First-principles data

Ta2Pt [Fmmm]
functional: r2SCAN
bulk modulus: 240 GPa